Simulation summary

Crystal  Symmetry  Functional  Result
CsAu2F7  C2/c, #15  r2SCAN shifted to the HSE06 gap  refractive index n (λ → ∞) 1.63; ε_inf 2.65; RI at 589 nm 1.65; birefringence in the long-wavelength limit 0.182; birefringence at a wavelength of 589 nm 0.200; reciprocal dispersive power 34
InAlWO6  P-31c  r2SCAN shifted to the HSE06 gap  refractive index n (λ → ∞) 2.13; ε_inf 4.54; RI at 589 nm 2.20; birefringence in the long-wavelength limit 0.069; birefringence at a wavelength of 589 nm 0.069; reciprocal dispersive power 23
LiHfCoSn  F-43m, #216  r2SCAN shifted to the HSE06 gap  refractive index n (λ → ∞) 4.19; ε_inf 17.6; RI at 589 nm 6.50; threshold energy for direct absorption of 1 per micrometer 2.16 eV; calculated absorption onset relative to the band gap 0.55 eV; threshold energy for direct absorption of 10 per micrometer 2.17 eV
Mg2CoNb2O8  C2/c  r2SCAN+U shifted to the HSE06 gap  refractive index n (λ → ∞) 2.09; ε_inf 4.37; RI at 589 nm 2.15; birefringence in the long-wavelength limit 0.063; birefringence at a wavelength of 589 nm 0.067; reciprocal dispersive power 26
EuSc2O4  Fd-3m, #227  r2SCAN shifted to the HSE06 gap  refractive index n (λ → ∞) 2.18; ε_inf 4.75; RI at 589 nm 2.40; threshold energy for direct absorption of 1 per micrometer 1.82 eV; calculated absorption onset relative to the band gap 0.16 eV; threshold energy for direct absorption of 10 per micrometer 2.67 eV
K2FeBr4  P-1, #2  r2SCAN+U+rVV10 shifted to the HSE06 gap  refractive index n (λ → ∞) 1.72; ε_inf 2.94; RI at 589 nm 1.75; birefringence in the long-wavelength limit 0.022; birefringence at a wavelength of 589 nm 0.024; reciprocal dispersive power 30
SrGa2SiO6  C2/c, #15  r2SCAN shifted to the HSE06 gap  refractive index n (λ → ∞) 1.68; ε_inf 2.82; RI at 589 nm 1.70; birefringence in the long-wavelength limit 0.075; birefringence at a wavelength of 589 nm 0.078; reciprocal dispersive power 52
C14H28Co3N6O20P4  P-1, #2  r2SCAN+rVV10 shifted to the HSE06 gap  refractive index n (λ → ∞) 1.60; ε_inf 2.57; RI at 589 nm 1.62; birefringence in the long-wavelength limit 0.065; birefringence at a wavelength of 589 nm 0.067; reciprocal dispersive power 69
K2VSe2S  P-1  r2SCAN+rVV10 shifted to the HSE06 gap  refractive index n (λ → ∞) 2.21; ε_inf 4.88; RI at 589 nm 2.54; birefringence in the long-wavelength limit 0.353; birefringence at a wavelength of 589 nm 0.748; threshold energy for direct absorption of 1 per micrometer 2.12 eV
C12H30I4N2  C2/m, #12  r2SCAN+rVV10 shifted to the HSE06 gap  refractive index n (λ → ∞) 1.94; ε_inf 3.77; RI at 589 nm 2.23; birefringence in the long-wavelength limit 0.719; birefringence at a wavelength of 589 nm 1.333; threshold energy for direct absorption of 1 per micrometer 2.81 eV
GdTa3O9  P21/m, #11  r2SCAN shifted to the HSE06 gap  refractive index n (λ → ∞) 2.13; ε_inf 4.55; RI at 589 nm 2.19; birefringence in the long-wavelength limit 0.083; birefringence at a wavelength of 589 nm 0.096; reciprocal dispersive power 30
LaCeH2Br4  P-6m2, #187  r2SCAN+rVV10 shifted to the HSE06 gap  refractive index n (λ → ∞) 1.87; ε_inf 3.48; RI at 589 nm 1.89; birefringence in the long-wavelength limit 0.066; birefringence at a wavelength of 589 nm 0.072; reciprocal dispersive power 46
C5H12ClNO  P21/c, #14  r2SCAN+rVV10 shifted to the HSE06 gap  refractive index n (λ → ∞) 1.62; ε_inf 2.63; RI at 589 nm 1.63; birefringence in the long-wavelength limit 0.031; birefringence at a wavelength of 589 nm 0.032; reciprocal dispersive power 66
SrCa8Bi6  R-3, #148  r2SCAN+rVV10 shifted to the HSE06 gap  refractive index n (λ → ∞) 3.05; ε_inf 9.33; RI at 589 nm 4.46; birefringence in the long-wavelength limit 0.130; birefringence at a wavelength of 589 nm 0.363; threshold energy for direct absorption of 1 per micrometer 1.57 eV
NbClF8  Pcca, #54  r2SCAN+rVV10 shifted to the HSE06 gap  refractive index n (λ → ∞) 1.61; ε_inf 2.60; RI at 589 nm 1.63; birefringence in the long-wavelength limit 0.095; birefringence at a wavelength of 589 nm 0.100; reciprocal dispersive power 43
C13H9NO2  P21, #4  r2SCAN+rVV10 shifted to the HSE06 gap  refractive index n (λ → ∞) 1.93; ε_inf 3.71; RI at 589 nm 2.04; birefringence in the long-wavelength limit 0.584; birefringence at a wavelength of 589 nm 0.740; reciprocal dispersive power 9.8
Li2Ca3MgSi2N6  C2/m  r2SCAN shifted to the HSE06 gap  refractive index n (λ → ∞) 2.08; ε_inf 4.32; RI at 589 nm 2.14; birefringence in the long-wavelength limit 0.011; birefringence at a wavelength of 589 nm 0.016; reciprocal dispersive power 26
potassium tetrathioantimonate (K3SbS4)  I-43m, #217  r2SCAN+rVV10 shifted to the HSE06 gap  refractive index n (λ → ∞) 2.03; ε_inf 4.11; RI at 589 nm 2.11; reciprocal dispersive power 15; threshold energy for direct absorption of 1 per micrometer 3.65 eV; calculated absorption onset relative to the band gap 0.28 eV
Fr2PbBr2Cl2  I4/mmm  r2SCAN shifted to the HSE06 gap with spin–orbit coupling  refractive index n (λ → ∞) 1.89; ε_inf 3.57; RI at 589 nm 2.03; birefringence in the long-wavelength limit 0.015; birefringence at a wavelength of 589 nm 0.057; threshold energy for direct absorption of 1 per micrometer 2.33 eV
K2GaI3  Immm  r2SCAN+rVV10 shifted to the HSE06 gap  refractive index n (λ → ∞) 2.00; ε_inf 3.98; RI at 589 nm 2.10; birefringence in the long-wavelength limit 0.059; birefringence at a wavelength of 589 nm 0.109; reciprocal dispersive power 12
PdSCl2  P-1, #2  r2SCAN+rVV10 shifted to the HSE06 gap  refractive index n (λ → ∞) 2.44; ε_inf 5.95; RI at 589 nm 2.68; birefringence in the long-wavelength limit 0.400; birefringence at a wavelength of 589 nm 0.497; threshold energy for direct absorption of 1 per micrometer 2.63 eV
Cs2TlRhF6  Fm-3m, #225  r2SCAN shifted to the HSE06 gap  refractive index n (λ → ∞) 1.70; ε_inf 2.88; RI at 589 nm 1.73; reciprocal dispersive power 35; threshold energy for direct absorption of 1 per micrometer 4.42 eV; calculated absorption onset relative to the band gap 0.08 eV
Magnéli phase V9O17  -  r2SCAN+U shifted to the HSE06 gap  refractive index n (λ → ∞) 3.18; ε_inf 10.1; RI at 589 nm 2.55; birefringence in the long-wavelength limit 0.424; birefringence at a wavelength of 589 nm 0.793; threshold energy for direct absorption of 1 per micrometer 1.07 eV
Li2CdHfF8  I-4, #82  r2SCAN shifted to the HSE06 gap  refractive index n (λ → ∞) 1.52; ε_inf 2.31; RI at 589 nm 1.53; birefringence in the long-wavelength limit 0.010; birefringence at a wavelength of 589 nm 0.011; reciprocal dispersive power 93
MgFeV(P2O7)2  P1, #1  r2SCAN+U shifted to the HSE06 gap  refractive index n (λ → ∞) 1.70; ε_inf 2.89; RI at 589 nm 1.73; birefringence in the long-wavelength limit 0.069; birefringence at a wavelength of 589 nm 0.077; reciprocal dispersive power 30
Rb2KHoF6  P21/c, #14  r2SCAN shifted to the HSE06 gap  refractive index n (λ → ∞) 1.42; ε_inf 2.01; RI at 589 nm 1.42; birefringence in the long-wavelength limit 0.002; birefringence at a wavelength of 589 nm 0.002; reciprocal dispersive power 100
LiPbAuS2  P2/c  r2SCAN shifted to the HSE06 gap  refractive index n (λ → ∞) 2.81; ε_inf 7.89; RI at 589 nm 3.14; birefringence in the long-wavelength limit 0.210; birefringence at a wavelength of 589 nm 0.258; threshold energy for direct absorption of 1 per micrometer 2.53 eV
C10H20N2O3  P1, #1  r2SCAN+rVV10 shifted to the HSE06 gap  refractive index n (λ → ∞) 1.56; ε_inf 2.44; RI at 589 nm 1.58; birefringence in the long-wavelength limit 0.087; birefringence at a wavelength of 589 nm 0.093; reciprocal dispersive power 60
C9H6DyN3O7  P-1, #2  r2SCAN+rVV10 shifted to the HSE06 gap  refractive index n (λ → ∞) 1.81; ε_inf 3.27; RI at 589 nm 1.87; birefringence in the long-wavelength limit 0.335; birefringence at a wavelength of 589 nm 0.394; reciprocal dispersive power 15
KAcPdO3  C2/m, #12  r2SCAN shifted to the HSE06 gap  refractive index n (λ → ∞) 2.14; ε_inf 4.57; RI at 589 nm 2.25; birefringence in the long-wavelength limit 0.296; birefringence at a wavelength of 589 nm 0.410; threshold energy for direct absorption of 1 per micrometer 3.12 eV
CH7NO  Pbca, #61  r2SCAN+rVV10 shifted to the HSE06 gap  refractive index n (λ → ∞) 1.49; ε_inf 2.22; RI at 589 nm 1.50; birefringence in the long-wavelength limit 0.019; birefringence at a wavelength of 589 nm 0.019; reciprocal dispersive power 77
strontium metatantalate (SrTa2O6)  C2/m, #12  r2SCAN shifted to the HSE06 gap  refractive index n (λ → ∞) 1.90; ε_inf 3.62; RI at 589 nm 1.93; birefringence in the long-wavelength limit 0.131; birefringence at a wavelength of 589 nm 0.139; reciprocal dispersive power 41